First-principles data

Task: estimate the LAK on r2SCAN geometries result for an In atom (bonded to 5 O; 3.36 Å from the defect) at an O vacancy (charge +2; the missing O was bonded to 3 In and 1 Ga; nearest metals In at 2.2 Å, In at 2.3 Å, Ga at 2.3 Å, In at 2.7 Å and In at 3.4 Å) in amorphous InGaZnO4 (cooled at 270 K/ps) (remark: such values missed their lab check, which had only other elements; a learned potential made the glass; the structure isn't a minimum in HSE06; the sign means little, as η is near 1).
Answer: quadrupole coupling C_Q of ¹¹⁵In -246 MHz